Computed values

trigonal HfZrO [P31m]; DFT (r2SCAN); 300 K resistivity of 8-nm-wide square nanowires calculated with the r²SCAN functional 38.9 μΩ-cm
trigonal ZrBeBC [P-3m1]; DFT (r2SCAN); 300 K resistivity of 8-nm-wide square nanowires calculated with the r²SCAN functional 51.2 μΩ-cm
Cu2 Dy1 Ga3 [#191]; DFT (r2SCAN); 300 K resistivity of 8-nm-wide square nanowires calculated with the r²SCAN functional 32.6 μΩ-cm
V2ReH [I-4m2]; DFT (r2SCAN); 300 K resistivity of 8-nm-wide square nanowires calculated with the r²SCAN functional 25.3 μΩ-cm
hexagonal ScSe [P6<sub>3</sub>/mmc]; DFT (r2SCAN); 300 K resistivity of 8-nm-wide square nanowires calculated with the r²SCAN functional 77.3 μΩ-cm
cubic V<sub>4</sub>Re<sub>3</sub>Os [Im-3m]; DFT (r2SCAN); 300 K resistivity of 8-nm-wide square nanowires calculated with the r²SCAN functional 30.9 μΩ-cm
tetragonal NaPtGa<sub>2</sub>Al<sub>4</sub> [P4/mmm]; DFT (r2SCAN); 300 K resistivity of 8-nm-wide square nanowires calculated with the r²SCAN functional 23.5 μΩ-cm
trigonal HfBeBC [P-3m1]; DFT (r2SCAN); 300 K resistivity of 8-nm-wide square nanowires calculated with the r²SCAN functional 51.3 μΩ-cm
KNaTaWO6 [R3m]; DFT (r2SCAN); 300 K resistivity of 8-nm-wide square nanowires calculated with the r²SCAN functional 40.5 μΩ-cm
ScTiN2 [R-3m]; DFT (r2SCAN); 300 K resistivity of 8-nm-wide square nanowires calculated with the r²SCAN functional 28.8 μΩ-cm; phonon-limited resistivity–density product at 300 K 74.4 μΩ cm g/cm³
HfN [P63/mmc]; DFT (r2SCAN); 300 K resistivity of 8-nm-wide square nanowires calculated with the r²SCAN functional 38.3 μΩ-cm
orthorhombic TaW<sub>2</sub>C<sub>2</sub>N [Amm2]; DFT (r2SCAN); 300 K resistivity of 8-nm-wide square nanowires calculated with the r²SCAN functional 59.7 μΩ-cm
hexagonal TiBeSi [P-6m2]; DFT (r2SCAN); 300 K resistivity of 8-nm-wide square nanowires calculated with the r²SCAN functional 31.5 μΩ-cm
hexagonal HoTaB<sub>4</sub> [P6/mmm]; DFT (r2SCAN); 300 K resistivity of 8-nm-wide square nanowires calculated with the r²SCAN functional 22.2 μΩ-cm
Y6ZrN7 [R-3]; DFT (r2SCAN); 300 K resistivity of 8-nm-wide square nanowires calculated with the r²SCAN functional 58.0 μΩ-cm
Cu2 Ga2 Nd1 [#139]; DFT (r2SCAN); 300 K resistivity of 8-nm-wide square nanowires calculated with the r²SCAN functional 26.6 μΩ-cm
hexagonal HfB<sub>2</sub>; DFT (r2SCAN); 300 K resistivity of 8-nm-wide square nanowires calculated with the r²SCAN functional 27.5 μΩ-cm
Hf2SiAsTe2 [P-4m2]; DFT (r2SCAN); 300 K resistivity of 8-nm-wide square nanowires calculated with the r²SCAN functional 25.4 μΩ-cm
tetragonal DyNiCuSi<sub>2</sub> [I-4m2]; DFT (r2SCAN); 300 K resistivity of 8-nm-wide square nanowires calculated with the r²SCAN functional 16.3 μΩ-cm
cubic Lu<sub>3</sub>Sc<sub>4</sub>MgIr<sub>8</sub> [Pm-3m]; DFT (r2SCAN); 300 K resistivity of 8-nm-wide square nanowires calculated with the r²SCAN functional 15.0 μΩ-cm
NdPt3B [P4mm]; DFT (r2SCAN); 300 K resistivity of 8-nm-wide square nanowires calculated with the r²SCAN functional 37.7 μΩ-cm
RhSn [P-62m]; DFT (r2SCAN); 300 K resistivity of 8-nm-wide square nanowires calculated with the r²SCAN functional 4.9 μΩ-cm
Ti3CN2 [Immm]; DFT (r2SCAN); 300 K resistivity of 8-nm-wide square nanowires calculated with the r²SCAN functional 18.9 μΩ-cm
rhombohedral Sc<sub>2</sub>B<sub>2</sub>N [R-3m]; DFT (r2SCAN); 300 K resistivity of 8-nm-wide square nanowires calculated with the r²SCAN functional 33.0 μΩ-cm; phonon-limited resistivity–density product at 300 K 70.2 μΩ cm g/cm³